First-principles data

monoclinic ordered Sn0.5Ge0.5Se (space group P21/c, monoclinic), 2D form, thickness of 2 layers by HISS → IP 5.14 eV
triclinic WTa2Zr3C6 (space group P1, triclinic), neutral carbon interstitial (C_i), supercell size: 36 atoms, reference: pure elements by PBEsol → E_form 4.33 eV
monoclinic Au18Pt2Pd13 (space group C2, monoclinic), dopants far apart by EAM (force field) → energy change ΔE on forming the pair from isolated defects 0.015 eV
orthorhombic ordered In0.5Al0.5As0.5Sb0.5 (100) surface (space group Pmmn, orthorhombic), 7.5 Å thick layer by HSE06 (remark: doubtful) → average DOS within approximately ±0.2 eV of the Fermi level 0.358 states/eV per atom